First-principles data

We ran DFT (r2SCAN) on a substitutional nitrogen dopant neighboring a substitutional boron dopant in carbon (C) (Fd-3m) (Cs geometry, charge q = -1) and found that its average N–C bond length over 2 bonds to the defect N is 1.451 Å, its B-N bond distance at the defect site is 1.517 Å and its net integrated spin magnetization is 1 μB.